According to RPBE on r2SCAN geometries, vacancy-mediated migration of platinum in ruthenium monosilicide (space group Pm-3m) (Si-site substitutional–vacancy pair, vacancy also on the Si site) (remark: not checked against measurements) has an impurity–vacancy binding energy (positive if attractive) of 0.01 eV. According to ωB97M-V/SMD//B3LYP-D4 with no outer waters, [Ba(C2H4NO2)(H2O)8]⁺(aq) (capped square antiprismatic, singlet, ligand bound by 1 carboxyl O; ligand, in any protonation state: glycinate) has a Ba–O(carboxy) WBI of 0.05, a Ba–O_w Wiberg bond index (min) of 0.03 and a highest Wiberg bond index (WBI) between Ba and a coordinated water molecule of 0.04.